We ran HSE06 ΔSCF on r2SCAN+rVV10 geometries on a surface Y atom (bonded to 5 O, and to O of the adsorbate; 1.5 Å below the adsorbate-free surface's top heavy atom) beside reacted EtOH (split into C2H5O (on Y) and H (on O)) on hydroxyl-terminated bixbyite Y2O3(111) with 3.1 bridging OH groups per square nanometer (θ = 0.52 nm⁻²) (remark: its lab check passed, but had no case like this; its calibration, in a metal, may not carry over; other products may be lower; less sure for a transition metal in a compound) and found that its core-level Y 3d5/2 binding energy (from the vacuum level of the adsorbate-free surface, calibrated to one measured line) is 160.21 eV.